DFT results

Co5Ge3 in P63/mcm, Zn substituting for Ge, 1 in 12 / hybrid DFT (HSE06) (remark: doubtful: it includes the strain energy of another functional's geometry) / substitution energy -1.41 eV